Relaxed structures from a DFT study of these cases:
- a layer of atomic F on the Pd(111) surface; 5.0 F atoms/nm²
- subsurface interstitial F under the Pd(111) surface
- inward diffusion of F at the Pd(111) surface
- outward diffusion of F at the Pd(111) surface
- the transition state for diffusion of F into the Pd(111) surface

They can include metastable forms, forms that only their symmetry keeps from distorting, and reference structures, such as a clean host or a free molecule. Many lattices were held, and may come from another functional. Learned potentials proposed many of the starting structures, and made any amorphous part.

A slab (3 F and 54 Pd atoms), relaxed in rev-vdW-DF2 with the first 18 atoms held:
57
Lattice="8.2915 0 0 -4.1457 7.1806 0 0 0 24.8" pbc="T T F"
Pd 0 1.596 5.5
Pd 2.764 1.596 5.5
Pd 5.528 1.596 5.5
Pd -1.382 3.989 5.5
Pd 1.382 3.989 5.5
Pd 4.146 3.989 5.5
Pd -2.764 6.383 5.5
Pd 0 6.383 5.5
Pd 2.764 6.383 5.5
Pd 1.382 0.798 7.757
Pd 4.146 0.798 7.757
Pd 6.91 0.798 7.757
Pd 0 3.191 7.757
Pd 2.764 3.191 7.757
Pd 5.528 3.191 7.757
Pd -1.382 5.585 7.757
Pd 1.382 5.585 7.757
Pd 4.146 5.585 7.757
Pd 0.001 0 10.002
Pd 2.762 0 10.002
Pd 5.527 0.003 10.002
Pd 1.382 2.396 10.002
Pd 4.147 2.394 10.002
Pd 6.908 2.394 10.002
Pd -2.764 4.79 10.002
Pd 0.001 4.787 10.002
Pd 2.762 4.787 10.002
Pd 2.765 6.384 12.25
Pd 0.001 1.597 12.25
Pd 2.765 1.597 12.25
Pd 5.528 1.598 12.266
Pd -1.381 3.991 12.25
Pd 1.383 3.991 12.266
Pd 4.147 3.991 12.25
Pd -2.763 6.385 12.266
Pd 0.001 6.385 12.25
Pd 1.383 0.811 14.501
Pd 4.139 0.796 14.501
Pd 6.92 0.796 14.501
Pd -0.007 3.19 14.501
Pd 2.774 3.19 14.501
Pd 5.529 3.205 14.502
Pd -1.372 5.583 14.501
Pd 1.384 5.599 14.501
Pd 4.139 5.583 14.501
Pd 2.798 0.023 16.739
Pd 8.263 0.023 16.739
Pd -1.348 2.417 16.739
Pd 1.384 2.363 16.739
Pd 4.117 2.417 16.739
Pd -0.029 4.81 16.739
Pd 2.798 4.81 16.739
Pd 5.53 4.757 16.739
Pd 1.385 7.151 16.739
F 5.534 1.602 18.295
F 1.387 3.995 18.295
F -2.758 6.389 18.295

A slab (3 F and 54 Pd atoms), relaxed in rev-vdW-DF2 with the first 18 atoms held:
57
Lattice="8.2915 0 0 -4.1457 7.1806 0 0 0 24.8" pbc="T T F"
Pd 0 1.596 5.5
Pd 2.764 1.596 5.5
Pd 5.528 1.596 5.5
Pd -1.382 3.989 5.5
Pd 1.382 3.989 5.5
Pd 4.146 3.989 5.5
Pd -2.764 6.383 5.5
Pd 0 6.383 5.5
Pd 2.764 6.383 5.5
Pd 1.382 0.798 7.757
Pd 4.146 0.798 7.757
Pd 6.91 0.798 7.757
Pd 0 3.191 7.757
Pd 2.764 3.191 7.757
Pd 5.528 3.191 7.757
Pd -1.382 5.585 7.757
Pd 1.382 5.585 7.757
Pd 4.146 5.585 7.757
Pd 5.529 0.001 10.002
Pd 8.29 0.001 10.002
Pd 1.383 2.395 10.002
Pd 4.144 2.395 10.002
Pd 6.909 2.392 10.002
Pd -2.762 4.788 10.002
Pd -0.002 4.788 10.002
Pd 2.764 4.785 10.002
Pd -1.382 7.179 10.002
Pd 0.004 1.598 12.255
Pd 2.765 1.592 12.255
Pd 5.525 1.598 12.255
Pd -1.381 3.986 12.255
Pd 1.38 3.992 12.255
Pd 4.15 3.992 12.255
Pd -2.766 6.385 12.255
Pd 0.005 6.385 12.256
Pd 2.765 6.379 12.255
Pd 1.385 0.799 14.513
Pd 4.149 0.799 14.514
Pd 6.913 0.799 14.468
Pd 0.003 3.193 14.514
Pd 2.767 3.192 14.468
Pd 5.53 3.192 14.514
Pd -1.379 5.586 14.468
Pd 1.385 5.586 14.515
Pd 4.149 5.586 14.514
Pd 0.006 0.005 16.756
Pd 2.773 0.001 16.755
Pd 5.537 0.003 16.756
Pd -1.373 2.395 16.755
Pd 1.391 2.397 16.755
Pd 4.152 2.397 16.756
Pd -2.755 4.791 16.755
Pd 0.007 4.793 16.756
Pd 2.772 4.788 16.756
F 6.906 0.8 18.383
F 2.772 3.19 18.383
F -1.391 5.573 18.383

A slab (3 F and 54 Pd atoms), relaxed in rev-vdW-DF2 with the first 18 atoms held:
57
Lattice="8.2915 0 0 -4.1457 7.1806 0 0 0 24.8" pbc="T T F"
Pd 0 1.596 5.5
Pd 2.764 1.596 5.5
Pd 5.528 1.596 5.5
Pd -1.382 3.989 5.5
Pd 1.382 3.989 5.5
Pd 4.146 3.989 5.5
Pd -2.764 6.383 5.5
Pd 0 6.383 5.5
Pd 2.764 6.383 5.5
Pd 1.382 0.798 7.757
Pd 4.146 0.798 7.757
Pd 6.91 0.798 7.757
Pd 0 3.191 7.757
Pd 2.764 3.191 7.757
Pd 5.528 3.191 7.757
Pd -1.382 5.585 7.757
Pd 1.382 5.585 7.757
Pd 4.146 5.585 7.757
Pd 5.527 -0.001 10
Pd 8.289 0.001 9.999
Pd 1.378 2.396 10.001
Pd 4.146 2.395 9.997
Pd 6.907 2.395 10.013
Pd -2.762 4.788 10.003
Pd -0.002 4.783 10.013
Pd 2.761 4.788 10.001
Pd -1.382 7.179 9.996
Pd 2.76 1.596 12.23
Pd 4.146 3.982 12.244
Pd -2.766 6.378 12.239
Pd -0.006 1.602 12.261
Pd 5.529 1.601 12.263
Pd -1.386 3.984 12.293
Pd 1.367 3.992 12.271
Pd -0.005 6.381 12.251
Pd 2.753 6.383 12.25
Pd 1.381 0.79 14.462
Pd 4.142 0.796 14.466
Pd 6.915 0.791 14.512
Pd 2.751 3.181 14.466
Pd -1.385 5.586 14.51
Pd 1.362 5.592 14.525
Pd 4.141 5.573 14.461
Pd -0.012 3.172 14.581
Pd 5.523 3.196 14.552
Pd 4.144 2.393 16.709
Pd 2.739 4.743 16.721
Pd -1.366 7.121 16.706
Pd 4.109 7.148 16.715
Pd -1.363 2.376 16.814
Pd 1.339 2.392 16.751
Pd 5.507 4.73 16.765
Pd -0.013 4.76 16.793
Pd 1.374 7.104 16.758
F 2.66 1.605 18.267
F 5.948 1.282 18.379
F -3.27 6.033 18.364

A slab (3 F and 54 Pd atoms), relaxed in rev-vdW-DF2 with the first 18 atoms held:
57
Lattice="8.2915 0 0 -4.1457 7.1806 0 0 0 24.8" pbc="T T F"
Pd 0 1.596 5.5
Pd 2.764 1.596 5.5
Pd 5.528 1.596 5.5
Pd -1.382 3.989 5.5
Pd 1.382 3.989 5.5
Pd 4.146 3.989 5.5
Pd -2.764 6.383 5.5
Pd 0 6.383 5.5
Pd 2.764 6.383 5.5
Pd 1.382 0.798 7.757
Pd 4.146 0.798 7.757
Pd 6.91 0.798 7.757
Pd 0 3.191 7.757
Pd 2.764 3.191 7.757
Pd 5.528 3.191 7.757
Pd -1.382 5.585 7.757
Pd 1.382 5.585 7.757
Pd 4.146 5.585 7.757
Pd 5.529 0 10.009
Pd -1.381 2.394 10.006
Pd 1.383 2.391 9.995
Pd 4.149 2.393 10.004
Pd -2.76 4.786 10.007
Pd 0.001 4.786 10.001
Pd 2.767 4.783 9.998
Pd -4.141 7.18 9.998
Pd -1.379 7.178 10.004
Pd -0.004 1.592 12.247
Pd 2.772 1.591 12.243
Pd 1.381 3.992 12.236
Pd 2.768 6.382 12.25
Pd 5.53 1.588 12.275
Pd -1.384 3.991 12.264
Pd 4.157 3.989 12.257
Pd -2.759 6.377 12.257
Pd 0.007 6.387 12.27
Pd 1.38 0.795 14.465
Pd 4.135 0.8 14.544
Pd 6.921 0.8 14.536
Pd -0.008 3.197 14.478
Pd 2.768 3.2 14.454
Pd 5.532 3.22 14.534
Pd -1.397 5.574 14.527
Pd 1.393 5.588 14.503
Pd 4.177 5.581 14.515
Pd 2.758 0.004 16.735
Pd 8.247 0.038 16.744
Pd 1.361 2.408 16.685
Pd 4.129 2.361 16.706
Pd 0.012 4.817 16.706
Pd 2.742 4.838 16.69
Pd 5.523 0.023 16.78
Pd 6.86 2.421 16.775
F 4.137 3.972 18.228
F -2.803 6.6 18.327
Pd -2.17 4.37 18.362
F -0.258 4.724 18.821

A slab (3 F and 54 Pd atoms), relaxed in rev-vdW-DF2 with the first 18 atoms held:
57
Lattice="8.2915 0 0 -4.1457 7.1806 0 0 0 24.8" pbc="T T F"
Pd 0 1.596 5.5
Pd 2.764 1.596 5.5
Pd 5.528 1.596 5.5
Pd -1.382 3.989 5.5
Pd 1.382 3.989 5.5
Pd 4.146 3.989 5.5
Pd -2.764 6.383 5.5
Pd 0 6.383 5.5
Pd 2.764 6.383 5.5
Pd 1.382 0.798 7.757
Pd 4.146 0.798 7.757
Pd 6.91 0.798 7.757
Pd 0 3.191 7.757
Pd 2.764 3.191 7.757
Pd 5.528 3.191 7.757
Pd -1.382 5.585 7.757
Pd 1.382 5.585 7.757
Pd 4.146 5.585 7.757
Pd 2.759 0.002 10.007
Pd 5.526 0.003 10.004
Pd 1.386 2.397 9.982
Pd 4.144 2.397 10.009
Pd 6.9 2.4 9.995
Pd -0.002 4.787 10.007
Pd 2.765 4.785 10.002
Pd 5.525 4.788 10.015
Pd 4.144 7.173 9.996
Pd 0.055 1.63 12.172
Pd 2.764 6.368 12.248
Pd 2.761 1.609 12.261
Pd 5.505 1.62 12.259
Pd -1.374 3.989 12.28
Pd 1.384 3.985 12.256
Pd 4.153 4.003 12.284
Pd -2.766 6.395 12.275
Pd 0.007 6.396 12.251
F 7.168 1.008 14.009
Pd 4.104 0.836 14.492
Pd 2.805 3.216 14.523
Pd 1.395 5.53 14.466
Pd -1.353 5.604 14.492
Pd 4.17 5.63 14.549
Pd 1.388 0.798 14.572
Pd 0.012 3.183 14.594
Pd 5.574 3.228 14.565
Pd 6.301 0.413 15.773
Pd 0.203 4.861 16.747
Pd 3.033 0.069 16.753
Pd 1.574 2.445 16.795
Pd 4.307 2.441 16.788
Pd -2.61 4.789 16.779
Pd 2.887 4.857 16.812
Pd 0.209 0.024 16.99
Pd -1.132 2.532 16.969
Pd 1.27 6.875 17.961
F -2.356 6.371 18.388
F 6.204 1.554 18.662

A slab (3 F and 54 Pd atoms), relaxed in rev-vdW-DF2 with the first 18 atoms held:
57
Lattice="8.2915 0 0 -4.1457 7.1806 0 0 0 24.8" pbc="T T F"
Pd 0 1.596 5.5
Pd 2.764 1.596 5.5
Pd 5.528 1.596 5.5
Pd -1.382 3.989 5.5
Pd 1.382 3.989 5.5
Pd 4.146 3.989 5.5
Pd -2.764 6.383 5.5
Pd 0 6.383 5.5
Pd 2.764 6.383 5.5
Pd 1.382 0.798 7.757
Pd 4.146 0.798 7.757
Pd 6.91 0.798 7.757
Pd 0 3.191 7.757
Pd 2.764 3.191 7.757
Pd 5.528 3.191 7.757
Pd -1.382 5.585 7.757
Pd 1.382 5.585 7.757
Pd 4.146 5.585 7.757
Pd -0.001 0.002 9.999
Pd 2.765 0.002 10.003
Pd 1.379 2.4 10.013
Pd 4.138 2.396 9.999
Pd 6.908 2.394 9.986
Pd 0.002 4.783 10.008
Pd 2.76 4.786 10.014
Pd 5.527 4.786 10
Pd 1.379 7.174 9.995
Pd 5.553 1.615 12.199
Pd -2.758 6.39 12.236
Pd -0.004 1.617 12.255
Pd 2.758 1.604 12.263
Pd -1.368 3.977 12.252
Pd 1.392 3.992 12.315
Pd 4.148 3.984 12.264
Pd 0.008 6.373 12.253
Pd 2.763 6.391 12.259
F 4.417 0.932 14.166
Pd -1.356 5.537 14.438
Pd 1.344 0.835 14.458
Pd 6.922 0.82 14.513
Pd 5.557 3.204 14.528
Pd 1.421 5.613 14.55
Pd 4.171 5.596 14.473
Pd 0.049 3.221 14.612
Pd 2.822 3.177 14.572
Pd 3.431 0.373 15.902
Pd 0.144 0.067 16.714
Pd -2.611 4.899 16.707
Pd -1.22 2.461 16.797
Pd 0.126 4.829 16.838
Pd 2.888 4.832 16.768
Pd 1.542 2.369 16.853
Pd 4.254 2.614 16.898
Pd 1.641 7.139 16.87
Pd -1.821 7.034 18.057
F 5.672 1.735 18.354
F -0.115 5.959 18.701

A slab (3 F and 54 Pd atoms), relaxed in rev-vdW-DF2 with the first 18 atoms held:
57
Lattice="8.2915 0 0 -4.1457 7.1806 0 0 0 24.8" pbc="T T F"
Pd 0 1.596 5.5
Pd 2.764 1.596 5.5
Pd 5.528 1.596 5.5
Pd -1.382 3.989 5.5
Pd 1.382 3.989 5.5
Pd 4.146 3.989 5.5
Pd -2.764 6.383 5.5
Pd 0 6.383 5.5
Pd 2.764 6.383 5.5
Pd 1.382 0.798 7.757
Pd 4.146 0.798 7.757
Pd 6.91 0.798 7.757
Pd 0 3.191 7.757
Pd 2.764 3.191 7.757
Pd 5.528 3.191 7.757
Pd -1.382 5.585 7.757
Pd 1.382 5.585 7.757
Pd 4.146 5.585 7.757
Pd 0.001 0.001 10.003
Pd 2.767 0.001 10.005
Pd -1.371 2.395 9.997
Pd 1.386 2.396 10.013
Pd 4.146 2.394 9.986
Pd -2.762 4.784 10.002
Pd 0.002 4.785 10.012
Pd 2.762 4.782 10.003
Pd 1.385 7.171 9.992
Pd 5.492 1.619 12.184
Pd -2.767 6.387 12.242
Pd 2.758 6.368 12.242
Pd 0.012 1.6 12.265
Pd 2.775 1.611 12.27
Pd -1.381 3.982 12.268
Pd 1.371 3.982 12.301
Pd 4.132 3.978 12.251
Pd 0.002 6.39 12.264
F 6.606 0.943 14.103
Pd 4.121 5.543 14.437
Pd 1.432 0.835 14.467
Pd 5.499 3.21 14.528
Pd -1.403 5.603 14.484
Pd 1.352 5.608 14.522
Pd 4.147 0.809 14.567
Pd -0.056 3.182 14.584
Pd 2.726 3.209 14.602
Pd 7.597 0.415 15.837
Pd 2.607 0.099 16.749
Pd 5.377 4.943 16.711
Pd 1.229 2.412 16.847
Pd 3.99 2.511 16.824
Pd -0.112 4.884 16.771
Pd 2.634 4.862 16.797
Pd 5.273 0.045 16.907
Pd -1.496 2.644 16.896
Pd -3.773 7.093 18.008
F 5.339 2.244 18.463
F 2.527 6.455 18.548

A slab (3 F and 54 Pd atoms), relaxed in rev-vdW-DF2 with the first 18 atoms held:
57
Lattice="8.2915 0 0 -4.1457 7.1806 0 0 0 24.8" pbc="T T F"
Pd 0 1.596 5.5
Pd 2.764 1.596 5.5
Pd 5.528 1.596 5.5
Pd -1.382 3.989 5.5
Pd 1.382 3.989 5.5
Pd 4.146 3.989 5.5
Pd -2.764 6.383 5.5
Pd 0 6.383 5.5
Pd 2.764 6.383 5.5
Pd 1.382 0.798 7.757
Pd 4.146 0.798 7.757
Pd 6.91 0.798 7.757
Pd 0 3.191 7.757
Pd 2.764 3.191 7.757
Pd 5.528 3.191 7.757
Pd -1.382 5.585 7.757
Pd 1.382 5.585 7.757
Pd 4.146 5.585 7.757
Pd 2.753 0.002 9.995
Pd 5.524 0 9.986
Pd 8.285 0.005 9.999
Pd 1.377 2.395 10.014
Pd 4.141 2.391 10.007
Pd 6.906 2.392 10.005
Pd -2.764 4.788 10.002
Pd -0.005 4.778 10.005
Pd 2.758 4.787 10.005
Pd 4.146 3.989 12.242
Pd -2.779 6.394 12.238
Pd 0.041 6.407 12.196
Pd 2.755 6.39 12.248
Pd 0.005 1.611 12.276
Pd 2.771 1.593 12.273
Pd 5.526 1.581 12.258
Pd -1.385 3.972 12.266
Pd 1.373 3.998 12.293
F -1.101 5.758 14.08
Pd 4.127 5.61 14.438
Pd 1.433 0.805 14.511
Pd 6.955 0.818 14.512
Pd 5.539 3.12 14.465
Pd 2.799 3.196 14.496
Pd 4.156 0.778 14.603
Pd 0.016 3.217 14.593
Pd 1.422 5.607 14.588
Pd -2.027 5.167 15.828
Pd -3.941 7.178 16.735
Pd 1.567 2.412 16.787
Pd 4.335 2.482 16.754
Pd 2.996 4.804 16.758
Pd 1.597 7.164 16.817
Pd -1.207 2.471 16.858
Pd 0.301 4.777 16.9
Pd 3.02 0.126 16.966
Pd 5.319 4.528 18.013
F 6.336 1.223 18.468
F -1.981 6.298 18.688

A slab (3 F and 54 Pd atoms), relaxed in rev-vdW-DF2 with the first 18 atoms held:
57
Lattice="8.2915 0 0 -4.1457 7.1806 0 0 0 24.8" pbc="T T F"
Pd 0 1.596 5.5
Pd 2.764 1.596 5.5
Pd 5.528 1.596 5.5
Pd -1.382 3.989 5.5
Pd 1.382 3.989 5.5
Pd 4.146 3.989 5.5
Pd -2.764 6.383 5.5
Pd 0 6.383 5.5
Pd 2.764 6.383 5.5
Pd 1.382 0.798 7.757
Pd 4.146 0.798 7.757
Pd 6.91 0.798 7.757
Pd 0 3.191 7.757
Pd 2.764 3.191 7.757
Pd 5.528 3.191 7.757
Pd -1.382 5.585 7.757
Pd 1.382 5.585 7.757
Pd 4.146 5.585 7.757
Pd 2.763 0.004 10.006
Pd 5.525 0.003 10.009
Pd 8.287 0.003 10.001
Pd 1.376 2.394 10.01
Pd 4.143 2.387 10.011
Pd 6.906 2.391 10.004
Pd -0.001 4.787 9.998
Pd 2.758 4.788 9.996
Pd 5.523 4.787 9.99
Pd -1.383 3.977 12.229
Pd 4.142 3.983 12.23
Pd -2.762 6.385 12.232
Pd -0.021 1.594 12.267
Pd 2.775 1.582 12.282
Pd 5.501 1.568 12.295
Pd 1.369 3.994 12.257
Pd 0.002 6.402 12.263
Pd 2.754 6.389 12.258
Pd 5.546 3.158 14.436
Pd -1.341 5.577 14.429
Pd 1.383 0.79 14.479
Pd 6.897 0.8 14.549
Pd 0.006 3.176 14.527
Pd 2.774 3.201 14.456
Pd 1.401 5.61 14.506
Pd 4.15 5.587 14.456
F 3.785 0.573 15.156
Pd 4.238 2.28 16.598
Pd -2.611 4.794 16.58
Pd -1.302 2.37 16.84
Pd 1.48 2.375 16.757
Pd 2.881 4.732 16.788
Pd 0.129 4.756 16.76
Pd -4.038 7.139 16.762
Pd -1.252 7.15 16.938
Pd 1.569 7.094 16.853
Pd 4.562 3.75 18.614
F -2.081 6.714 18.648
F 6.387 2.714 18.897

A slab (3 F and 54 Pd atoms), relaxed in rev-vdW-DF2 with the first 18 atoms held:
57
Lattice="8.2915 0 0 -4.1457 7.1806 0 0 0 24.8" pbc="T T F"
Pd 0 1.596 5.5
Pd 2.764 1.596 5.5
Pd 5.528 1.596 5.5
Pd -1.382 3.989 5.5
Pd 1.382 3.989 5.5
Pd 4.146 3.989 5.5
Pd -2.764 6.383 5.5
Pd 0 6.383 5.5
Pd 2.764 6.383 5.5
Pd 1.382 0.798 7.757
Pd 4.146 0.798 7.757
Pd 6.91 0.798 7.757
Pd 0 3.191 7.757
Pd 2.764 3.191 7.757
Pd 5.528 3.191 7.757
Pd -1.382 5.585 7.757
Pd 1.382 5.585 7.757
Pd 4.146 5.585 7.757
Pd 2.768 0.003 10.017
Pd 5.524 0.004 10.022
Pd 8.287 0.003 10.003
Pd 1.379 2.398 10.004
Pd 4.143 2.39 10.009
Pd 6.907 2.394 9.998
Pd -2.765 4.794 9.983
Pd 0.007 4.797 9.997
Pd 2.76 4.795 9.998
Pd -0.023 1.598 12.25
Pd -1.37 4 12.208
Pd 4.147 3.99 12.218
Pd -2.76 6.382 12.242
Pd 2.772 1.584 12.279
Pd 5.499 1.579 12.289
Pd 1.376 4.011 12.257
Pd 0.008 6.415 12.311
Pd 2.756 6.388 12.277
Pd 2.764 3.182 14.43
Pd 5.596 3.192 14.395
Pd 1.352 0.778 14.466
Pd 6.858 0.774 14.524
Pd 0.032 3.169 14.49
Pd -1.346 5.553 14.472
Pd 4.159 5.551 14.476
Pd 1.399 5.619 14.57
F 3.607 0.497 15.372
Pd 4.346 2.365 16.438
Pd 5.588 4.619 16.717
Pd -4.088 7.09 16.726
Pd -1.266 2.293 16.752
Pd 1.467 2.3 16.788
Pd 0.116 4.641 16.772
Pd 2.85 4.646 16.769
Pd 1.523 7.047 16.954
Pd -1.374 6.877 17.064
Pd 3.301 1.7 18.609
F -2.174 6.002 18.633
F 5.129 0.64 18.916

A slab (3 F and 54 Pd atoms), relaxed in rev-vdW-DF2 with the first 18 atoms held:
57
Lattice="8.2915 0 0 -4.1457 7.1806 0 0 0 24.8" pbc="T T F"
Pd 0 1.596 5.5
Pd 2.764 1.596 5.5
Pd 5.528 1.596 5.5
Pd -1.382 3.989 5.5
Pd 1.382 3.989 5.5
Pd 4.146 3.989 5.5
Pd -2.764 6.383 5.5
Pd 0 6.383 5.5
Pd 2.764 6.383 5.5
Pd 1.382 0.798 7.757
Pd 4.146 0.798 7.757
Pd 6.91 0.798 7.757
Pd 0 3.191 7.757
Pd 2.764 3.191 7.757
Pd 5.528 3.191 7.757
Pd -1.382 5.585 7.757
Pd 1.382 5.585 7.757
Pd 4.146 5.585 7.757
Pd 0.002 0.002 10.015
Pd 2.758 0.007 9.996
Pd 5.538 0.006 9.995
Pd -1.378 2.394 10.008
Pd 1.38 2.395 10.001
Pd 4.149 2.394 10.005
Pd -2.76 4.791 10.007
Pd 0.001 4.783 9.982
Pd 2.765 4.79 10.008
Pd 2.752 1.605 12.249
Pd 0.003 6.319 12.171
Pd 0.009 1.583 12.283
Pd 5.561 1.605 12.259
Pd -1.368 3.987 12.261
Pd 1.379 3.992 12.255
Pd 4.154 3.978 12.253
Pd -2.752 6.38 12.276
Pd 2.76 6.379 12.281
F 4.203 0.467 14.009
Pd 1.408 0.758 14.549
Pd 0.001 3.147 14.518
Pd 2.71 3.211 14.468
Pd 5.581 3.212 14.494
Pd 4.148 5.553 14.495
Pd 6.918 0.742 14.566
Pd -1.386 5.581 14.57
Pd 1.37 5.58 14.594
Pd 4.118 1.518 15.771
Pd 2.724 4.579 16.749
Pd 6.861 2.233 16.786
Pd 1.375 2.257 16.81
Pd 5.447 4.521 16.759
Pd -0.057 4.597 16.794
Pd 4.063 7.051 16.783
Pd 1.369 6.897 16.977
Pd -1.473 6.989 16.981
Pd 3.924 2.639 17.961
F -2.991 6.044 18.389
F 5.036 0.97 18.685

A slab (3 F and 54 Pd atoms), relaxed in rev-vdW-DF2 with the first 18 atoms held:
57
Lattice="8.2915 0 0 -4.1457 7.1806 0 0 0 24.8" pbc="T T F"
Pd 0 1.596 5.5
Pd 2.764 1.596 5.5
Pd 5.528 1.596 5.5
Pd -1.382 3.989 5.5
Pd 1.382 3.989 5.5
Pd 4.146 3.989 5.5
Pd -2.764 6.383 5.5
Pd 0 6.383 5.5
Pd 2.764 6.383 5.5
Pd 1.382 0.798 7.757
Pd 4.146 0.798 7.757
Pd 6.91 0.798 7.757
Pd 0 3.191 7.757
Pd 2.764 3.191 7.757
Pd 5.528 3.191 7.757
Pd -1.382 5.585 7.757
Pd 1.382 5.585 7.757
Pd 4.146 5.585 7.757
Pd 2.768 0.003 10.017
Pd 5.521 0.004 10.018
Pd 1.385 2.397 10.002
Pd 4.145 2.387 10.017
Pd 6.905 2.391 9.995
Pd 0.005 4.79 10
Pd 2.76 4.786 9.998
Pd 5.524 4.788 9.988
Pd 4.144 7.178 9.991
Pd -0.01 1.608 12.22
Pd -1.374 3.98 12.214
Pd 4.14 3.987 12.241
Pd -2.767 6.382 12.237
Pd 2.757 6.384 12.246
Pd 2.777 1.588 12.297
Pd 5.498 1.579 12.304
Pd 1.394 3.997 12.267
Pd 0 6.401 12.296
Pd 5.555 3.222 14.444
Pd 1.303 0.813 14.458
Pd 6.931 0.809 14.467
Pd 0.056 3.224 14.5
Pd 2.835 3.152 14.532
Pd -1.406 5.515 14.457
Pd 4.129 5.579 14.489
Pd 1.381 5.664 14.532
F 3.407 0.361 15.291
Pd 5.047 1.361 16.092
Pd 8.085 0.013 16.748
Pd 5.432 4.595 16.741
Pd 2.716 4.765 16.726
Pd 1.435 2.373 16.774
Pd -1.181 2.507 16.844
Pd 0.004 4.841 16.774
Pd -1.635 7.037 17.069
Pd 1.482 6.778 17.843
Pd 3.828 2.709 17.88
F -2.679 6.465 18.625
F 4.667 1.105 18.995
